First-principles data

## antipolar o-ZrO2 (Pbca) with 6.25% of cation sites occupied by Sc and 6.25% by Ta, stress-free, one quasi-random Zr28Sc2Ta2O64 cell
DFT-LDA results
remark: not checked against measurements
shortest edge of the pseudocubic cell: 4.970 Å
middle edge of the pseudocubic cell: 5.018 Å
longest edge of the pseudocubic cell: 5.196 Å

## AlCpCl2 adsorbed on Al-terminated Al3Ta(110)
optB88-vdW//rev-vdW-DF2 results
remark: the same calculation in rev-vdW-DF2 missed its lab check on binding energies
harmonic free energy of adsorption at 10 Pa (200 °C): -1.07 eV
harmonic free energy of adsorption at 10 Pa (300 °C): -0.79 eV
harmonic free energy of adsorption at 10 Pa (400 °C): -0.52 eV

## one Fe atom on substrate-free monolayer 1H-MoSe2 with one vacant Mo site, where it lands, in a periodic sheet of 80 atoms
HSE06+rVV10 on r²SCAN+rVV10 geometries results
highest filled level relative to the vacuum (on the atom's side): -5.40 eV
lowest empty level relative to the vacuum (on the atom's side): -4.56 eV

## inward hopping of F at the Si termination of Mo3Si(110), 1.5 F atoms/nm², from its most stable site up to 2.15 Å deep to that 2.15 to 4.3 Å deep
r²SCAN+rVV10 on rescaled rev-vdW-DF2 geometries results
remark: not checked against measurements
overall barrier (without zero-point energy): 0.57 eV

## a-Al2O3 with OH coverage of 7.2 nm⁻², N atom (in C10H31N5Ta; bonded to 2 C and Ta; one of 4 alike) of reacted Ta(NMe2)5 (turned into C10H31N5Ta (with H from the slab, on O)), coverage 0.45 per nm²
r²SCAN ΔSCF on r²SCAN+rVV10 geometries results
remark: its lab check passed, but had no case like this; one small patch, and a learned potential made the glass; the surface is metastable, as it has a lower form; other products may be lower
core-level N 1s binding energy (from the vacuum level of the adsorbate-free surface, calibrated to one measured line): 402.90 eV

## tetragonal P42/nmc ZrO2 with Sc substituting 6.25% of the cation sites and charge-compensating vacancies on 1.56% of the O sites, clamped to the polar phase's (111) plane at -3% biaxial strain, in its own lowest orientation, one quasi-random Zr30Sc2O63 cell
DFT (PBEsol) results
remark: the same calculation in r2SCAN+rVV10 missed its lab check; the tetragonal cell is distorted, and is tetragonal only on average
energy relative to the polar Pca21 film: -49.9 meV per formula unit

## amorphous HfF4, reaction Hf* + 4 F* + CO(g) → Hf vacancy + HfF4(CO)(g) at a top Hf atom (originally bonded to 6 F), 1.39 nm² cell
RPBE//r²SCAN+rVV10 results
remark: not checked against measurements; one site of one small amorphous model
overall reaction energy per atom removed: 0.60 eV

## gas-phase reaction e + GeCl(NH2) → NH2⁺ + GeCl + 2e
ωB97M-V//ωB97X-D3(BJ) results
remark: not checked against measurements
thermochemical threshold energy at 0 K: 14.86 eV

## 4-atom copper nucleus on the clean GaN(10-10) surface, unreacted with the surface
DFT (PBEsol) results
remark: the same calculation in r2SCAN+rVV10 missed its lab check; the flat form isn't level
energy of the heaped or upright form less the flat-lying form: 0.56 eV

## CCHCH2CCCH2CH2CO* → CCHCHCCCH2CH2CO* + H* on Ru(0001)
optB88-vdW//rev-vdW-DF2 results
remark: the same calculation in rev-vdW-DF2 missed its lab check
activation barrier from the adsorbed reactant: 0.75 eV

## first transition state in the aqueous cleavage of the B-O bond of B(OH)2-OSi(OH)3 (a cluster model of borosilicate glass) by HF2⁻, 3 further explicit waters, etchant at 1 mol/L, associative path; at this point: B-F forms and H transfer
ωB97M-V/SMD//B3LYP-D4 results
B-O Wiberg bond order (bond to the leaving group): 0.91
intrinsic atomic orbital charge on the central B: 0.92 e
intrinsic atomic orbital charge on the leaving O: -0.88 e
B-F Wiberg bond order (forming bond): 0.25

## an isolated pair of neutral V and Tl atoms, lowest electronic state found, positive if the Tl end is positive
scalar-relativistic r²SCAN results
dipole moment (0.7 Å apart): -2.87 D
dipole moment (0.8 Å apart): -2.33 D
dipole moment (0.9 Å apart): -2.67 D
dipole moment (1 Å apart): -3.28 D
dipole moment (1.1 Å apart): 0.94 D
dipole moment (1.2 Å apart): -0.09 D

## amorphous In-Ga oxide (In:Ga = 3:1), Ga atom (bonded to 4 O; 3.18 Å from the defect) at interstitial H (charge -1; as H on metal; nearest metals In at 1.9 Å, In at 2.0 Å, Ga at 2.8 Å, Ga at 3.2 Å and In at 3.4 Å)
LAK on r²SCAN geometries results
remark: such values missed their lab check; a learned potential made the glass; usually not the lowest form at this charge; the sign means little, as η is near 1
quadrupole coupling C_Q of ⁷¹Ga: -17.8 MHz

## In2O3(s) (space group Ia-3), etch reaction 1/2 In2O3(s) + 3 HCl(g) + NMe3(g) → InCl3(NMe3)(g) + 1.5 H2O(g)
HSE06-D3(BJ)//r²SCAN+rVV10 results
remark: only r2SCAN+rVV10 has a lab check's verdict; the last uptake includes an O atom's return to its site
overall reaction energy per atom removed: -1.85 eV

## organosilicate glass (SiCOH) in porous form (methyl:Si = 2:3, cell formula Si27C18O45H54), reaction Si-CH3 + HF → Si-F + CH4 of one molecule with one Si-CH3 bond, at the bond with the lowest transition state found
r²SCAN on r²SCAN+rVV10 geometries results
remark: barely checked against measurements; the glass is a bond-switching model; probably about 0.2 eV too low, to judge by coupled cluster on molecules
activation barrier (from the molecule's lowest state beside the bond): 1.76 eV

## amorphous indium gallium zinc oxide with an atomic ratio of In:Ga:Zn = 3:1:1, In atom (neighbours O at 2.03, 2.03, 2.14, 2.23 and 2.23 Å; nearest metal Ga at 3.05 Å; 2.49 Å from the defect) at an O vacancy (charge +2; the missing O was bonded to 2 In and 2 Zn; nearest metals Zn at 2.2 Å, In at 2.4 Å, In at 2.5 Å, Zn at 2.7 Å and Ga at 3.4 Å)
LAK on r²SCAN geometries results
remark: such values missed their lab check, which had only other elements; a learned potential made the glass
quadrupole coupling C_Q of ¹¹⁵In: -303 MHz
field-gradient asymmetry η: 0.23